When triclinic Nb$_{2}$S$_{3}$Cl$_{4}$ (P1, #1) (gap: HSE06) is calculated with the Bethe-Salpeter equation (on r2SCAN's bands), the binding energy of the lowest singlet exciton by the Bethe-Salpeter equation is 1.217 eV and the height of the lowest singlet exciton above the lowest triplet is 349.3 meV.
When tetragonal Tl$_{4}$OBr$_{2}$ (I4/mmm, #139) is calculated with r²SCAN, the net moment is 0.00 μB per atom.
We ran HSE on trigonal Be$_{2}$SnAs$_{2}$ (P-3m1, #164) and found that its net moment is 0.00 μB per atom.
When monoclinic CsHBr$_{2}$ (C2/m, #12) is calculated with r²SCAN, the energy of formation is -1.17 eV per atom.
We ran DD-RSH-CAM with spin-orbit coupling on orthorhombic SrCaSi (Pnma, #62) and found that its calculated excess of the least direct gap over the band gap by DD-RSH-CAM is 0.02 eV.
We ran r2SCAN+rVV10 on Ba4CdSn6 (P-6m2) and found that its spin polarisation of the current, negative for the minority spin is 0.0 % and its ratio of the highest to the middle plasma frequency is 3.4.
We ran r²SCAN on tetragonal Zr$_{2}$Ag$_{2}$Al (I4/mmm, #139) and found that its energy of formation is -0.24 eV per atom.
We ran DD-RSH-CAM with spin-orbit coupling on orthorhombic ZnBr$_{3}$Cl (Pmma, #51) and found that its calculated band gap is 3.67 eV.